Calculated properties

r2SCAN gives yttrium scandium oxide (YSc2O4) (Cmcm) a real part of the dielectric function at 633 nm of -0.46 and an imaginary permittivity ε″ at 633 nm of 1.6.
r2SCAN predicts that Sc2Cu5Al5 (Pmmm) has a volume per atom of 15.2 A^3/atom.
r2SCAN gives barium zinc silicide (Ba4Zn3Si5) (P-6m2) an unscreened plasma frequency of 3.09 eV, an rms band velocity at the Fermi level of 5.10 ×10⁵ m/s, a ρ0λ product of 28.7 ×10⁻¹⁶ Ω m², a minimum plasma frequency of 0.41 eV, an ωp,max of 3.78 eV and an electrical resistivity times electron mean free path (ρ·λ) for transport along the best axis of 19.3 ×10⁻¹⁶ Ω m².
r2SCAN+rVV10 gives thallium osmium oxide (Tl4OsO5) (I4) an energy above the hull (EAH) of 75 meV/atom, an energy of cohesion of 4.10 eV per atom, a theoretical density of 9.60 g/cm^3 and a formation energy with SOC of -0.827 eV per atom.
r2SCAN+rVV10 predicts that Ba2Sc2Si2O (I4/mmm) has a bulk modulus K of 45 GPa.
r2SCAN predicts that terbium iridium germanide (Tb3Ir2Ge3) (Cmcm) has a real part of the dielectric function at 633 nm of 2.2 and an imaginary permittivity ε″ at 633 nm of 15.
r2SCAN predicts that potassium wolframate (C2/m) has a Pugh's ductility index (B/G) of 3.27, a P-wave velocity VP of 3.31 km/s, a sound velocity vT (shear mode) of 1.54 km/s, an average acoustic velocity of 1.74 km/s, a Debye temperature (ΘD) of 196 K and an amorphous limit of the lattice thermal conductivity of 0.51 W/m-K.
r2SCAN gives RbTlBeF4 (P21/m) a Rb 4p orbital occupancy per atom of 5.9, a centroid of the occupied Rb 4p PDOS (E_VBM = 0) of -7.90 eV, a Tl 6s orbital occupancy per atom of 1.8, a centroid of the occupied Tl 6s PDOS (E_VBM = 0) of -1.58 eV, a Tl 6p orbital occupancy per atom of 0.4 and a centroid of the occupied Tl 6p PDOS (E_VBM = 0) of -2.48 eV.
HSE06 predicts that magnesium tin phosphide (MgSnP) (C2/m) has a calculated smallest direct band-gap energy Eg,dir of 0.29 eV, a calculated band gap including spin-orbit coupling of 0.12 eV and a calculated lowest direct bandgap including spin-orbit interaction of 0.12 eV.
r2SCAN+rVV10 gives intermetallic LaAuBi2 (P4/nmm) a volume per atom of 27.6 A^3/atom.
r2SCAN gives rubidium molybdenum selenide (RbMo3Se3) (P6_3/m) a free-carrier plasma energy without interband screening of 1.69 eV, a smallest principal value of unscreened ħω_p of 0.02 eV, a lowest plasmon energy ħω_pl of 0.79 eV, an interband transition threshold of 1.96 eV, a width of the transparency window above the plasmon of 1.17 eV and a solar-weighted absorptance of an optically thick sample of 66 %.
r2SCAN predicts that intermetallic Hf6PdIn2 (P-62m) has a spectral reflectance R(λ) at 450 nm of 51 %, a spectral reflectance R(λ) at 550 nm of 52 %, a spectral reflectance R(λ) at 633 nm of 51 % and a spectral reflectance R(λ) at 650 nm of 51 %.
r2SCAN+rVV10 shifted to the HSE06 gap predicts that C6H4N4S (Pbcn) has a long-wavelength limit of the optical refractive index n∞ of 1.95, a high-frequency dielectric constant of 3.80, a refractive index at a wavelength of 589 nm of 2.05, a static electronic birefringence of 0.606, an optical birefringence at 589 nm of 0.750 and an Abbe value of 11.
r2SCAN+U gives SrFeOsO6 (P312) a solar-weighted absorptance of an optically thick sample of 77 %, a VLT (10 nm film) of 69 %, a spectral width of the indefinite-permittivity range of 0.00 eV and an average interband ε₂ between 800 and 2500 nm of 1.7.
r2SCAN predicts that gold gallium tin antimonide (Au4GaSn2Sb) (P2/m) (remark: elastically unstable) has a C46 of 24.0 GPa.
r2SCAN predicts that ScMgZr (P4/nmm) has a Sc 3d PDOS at EF (states/eV/Sc atom) of 0.82 and a Zr 4d PDOS at EF (states/eV/Zr atom) of 1.05.